When an isolated pair of neutral Ca and W atoms (lowest electronic state found, positive if the W end is positive) is calculated with scalar-relativistic r²SCAN, the dipole moment function μ(R) at R = 0.7 Å is 0.12 D, the dipole moment function μ(R) at R = 0.8 Å is 1.27 D, the dipole moment function μ(R) at R = 0.9 Å is 0.18 D, the dipole moment function μ(R) at R = 1 Å is 0.13 D, the dipole moment function μ(R) at R = 1.1 Å is 0.38 D and the dipole moment function μ(R) at R = 1.2 Å is 0.24 D.